Ga4AlN4P (Cm, #8)
functional: DFT (r2SCAN)
mean interatomic distance between aluminum and its 2 nearest neighbouring atoms: 1.910 Å
mean interatomic distance between gallium and its 2 nearest neighbouring atoms: 1.976 Å